Simulation summary

TiNbMoCu [Pmmm], +1% biaxial strain in the (001) plane | vdW-DF2 | average DOS within approximately ±0.4 eV of the Fermi level: 0.974 states/eV per atom | energy difference ΔE with respect to the unstrained lattice: 1.941 meV atom⁻¹ | mean in-plane normal stress in the tension-positive convention: 1.976 GPa